Calculated properties

Within PBEsol, the (001) surface plane of orthorhombic BiCdClS2 in Pnma (12.5 Å thick film) is found to have an electron affinity of 4.1 eV.

Within PBE, rhombohedral CoRh in R-3m is found to have a density of states within about 0.2 eV of the Fermi level of 1.484 states/eV per atom, a mean Fermi velocity of 3.588 10⁵ m/s, a spin polarisation near the Fermi level of -18.86 % and a largest spin moment on one atom of 1.796 μB.

Within PBEsol, the (110) surface plane of tetragonal AlCoFeNi in P4mm (4.1 Å thick film) is found to have a work function of 4.8 eV.

orthorhombic Ge3Pb in Cmcm was studied in LDA, where its volume equals 27 Å³/atom.

A (001) film of Ba2SnO4 (about 13 Å thick) was studied in r2SCAN, where its ionization potential equals 3.9 eV.

Within HSE06, a neutral phosphorus antisite on the nitrogen site (site 1 of 3) in trigonal Al2Ga4N3P3 in P3m1 (supercell of 36 atoms) is found to have a calculated gap between filled and empty levels of 0.054 eV.

Within r2SCAN+D3(BJ), a 2D sheet of 2H-S2Sn in P-3m1 (2 layers thick) is found to have an electron affinity of 5.2 eV. Experiment gives S2Sn (P-3m1) an electron affinity of 4.16 eV (single crystal, 300 K, slight surface contamination, possible band bending, XPS and IPES).

The (110) surface plane of ClK (20.3 Å thick film) was studied in PBE, where its surface energy equals 0.3 J/m2. In experiments on ClK (Fm-3m), the surface energy is 0.11 J/m² (298 K).